## clean (0001) surface of ruthenium, reaction Ru(EtCp)(NC4H4) → C11H12NRu* + H* (by C-H scission; Ru(EtCp)(NC4H4) = (ethylcyclopentadienyl)(pyrrolyl)ruthenium) at a full inhibitor layer of acetic acid (bound by AcOH → C2H3O2* + ½ H2; 7.6 per nm²), less one molecule per cell,, cell footprint 1.57 nm²
optB88-vdW//r2SCAN+rVV10 results
remark: not checked against measurements
reaction energy (from the separated reactants to the adsorbed products): 0.67 eV

## dissociation step *CHCCHCCH → *CHCCH + *CHC on the (321) facet of Mo
RPBE//rev-vdW-DF2 results
remark: not checked against measurements
reaction energy (each species adsorbed separately): -0.51 eV

## amorphous SiO2 surface with an OH density of 4.1 nm⁻², reaction [C2H3O2]* + Ru(dmpd)2 → dmpd* + [C2H3O2]Ru(dmpd) (Ru(dmpd)2 = bis(2,4-dimethylpentadienyl)ruthenium) at a full inhibitor layer of acetic acid (bound by AcOH + OH* → C2H3O2* + H2O; 3.4 per nm²), less one molecule per cell,, cell footprint 1.45 nm²
optB88-vdW//r2SCAN+rVV10 results
remark: not checked against measurements; one patch of a glass that a learned potential made; the slab has a lower form
reaction energy (from the separated reactants to the separated products): 1.39 eV

## the reaction Rh(MeCp)(chd)* → Rh(chd)* + (MeCp)* on Rh(111), chd: 1,3-cyclohexadiene
optB88-vdW//rev-vdW-DF2 results
remark: this method puts whole depositions too far uphill
reaction energy (each species adsorbed separately): -2.11 eV